Simulation summary

r²SCAN+rVV10 predicts that Cmce FeSi2(010) on R3m KBrO3(11-20) has an interface separation energy of 3.28 J/m2, a closest atomic contact across the interface of 1.59 Å and an interface dipole potential of -0.00289 eV.